First-principles data

| crystal | case | functional | remark | result |
|---|---|---|---|---|
| initial complex formed between W(CO)₅ and HBr in the gas phase before the oxidative-addition step that yields WHBr(CO)₅ | singlet state | ωB97X-D3(BJ) | - | r_Br–H (bond cleaved in the reaction) 1.43 Å; Br-H Mayer bond order (bond broken by the reaction) 0.95; W–Br distance (bond formed in the reaction) 2.72 Å; bond order (Mayer) of the W–Br bond formed on going from reactants to products 0.38; W–H distance (bond formed in the reaction) 3.37 Å; bond order (Mayer) of the W–H bond formed on going from reactants to products 0.00 |
| outward diffusion of F at the W(110) surface | the most weakly bound atom of an adsorbed layer of 10.5 F atoms/nm² (6 per cell), with the others left on the surface, from its most stable site up to 2.15 Å deep to that on the surface | RPBE on rescaled rev-vdW-DF2 geometries | not checked against measurements; the saddle leads to a state with another adatom moved | overall activation energy (no ZPE) 0.10 eV |